First-principles data

compound; space group; theory; result
tetragonal Cs3PdCl5; P4/mbm; r2SCAN+rVV10; "electron density-of-states effective mass 18 m_e; N_C (300 K) 2e+21 per cm³; energy distance from the lowest conduction band to the next 0.00 eV; hole eff. mass 12 m_e; valence band DOS mass 16 m_e; N_v at room temperature 1.6e+21 per cm³"
trigonal BiMgPaO6; P312; r²SCAN; mean atomic volume 13.1 Å^3/atom
orthorhombic Li2Ga2GeS6; Fdd2; r²SCAN; "m*_h,a 1.0 m_e; m_h* (∥ c) 1.4 m_e; effective mass of holes in the b direction 3.3 m_e"
tetragonal Ti2Mn2Ir2ZnAl; P-4m2; r²SCAN; (ρλ)_max (worst transport axis) 47.8 ×10⁻¹⁶ Ω m²